r2SCAN-L run on SrLaTi2O6 (I-42m) finished: volume = 12 Å³/atom
DFT-PBEsol run on HfZr2TiO8 (Pm), +2% biaxial strain in the (001) plane (remark: without LO-TO splitting) finished: highest zone-center phonon frequency = 948 cm-1
DFT-HSE06 run on ScIn5N6 (P3m1) finished: mean electron effective mass = 0.14 m_e
rVV10 run on SnTiSe2Te2 (P2/m) finished: density of states within about 0.2 eV of the Fermi level = 0.431 states/eV per atom, shear modulus (Hill average) = 12.23 GPa, Young's modulus (Hill average) = 32.45 GPa, Poisson's ratio (Hill average) = 0.327